At the GGA-PBEsol level, ZnMgRb2F6 in Fm-3m shows a density of 4.572 g/cm³, a mean distance to the nearest neighbour of 2.198 Å, a lattice constant a of 8.164 Å and a mean distance from the Zn site to its 6 nearest neighbours of 2.061 Å. According to rev-vdW-DF2, orthorhombic silicon diselenide (-1.5% (001) biaxial strain) has a lowest optical phonon at the zone centre (negative if imaginary) of 60.16 cm⁻¹.